- low-density non-crystalline InGaZnO4 (mass density 5.53 g/cm³), O atom (neighbours In at 2.08 Å (which has 4 O), In at 2.18 Å (5 O), In at 2.28 Å (6 O), In at 2.33 Å (5 O); 2.65 Å from the defect) at an O vacancy (charge +2; the missing O was bonded to 3 In and 1 Ga; nearest metals In at 1.7 Å, Ga at 2.5 Å, In at 2.5 Å, In at 2.6 Å and Zn at 3.0 Å): LAK ΔSCF on r2SCAN geometries (remark: not checked against measurements; a learned potential made the glass; includes a lasting rearrangement of the glass; without the cell's charged background, about 0.2 eV higher per unit of positive charge) oxygen 1s core-level binding energy minus its mean value in the film without defects -0.09 eV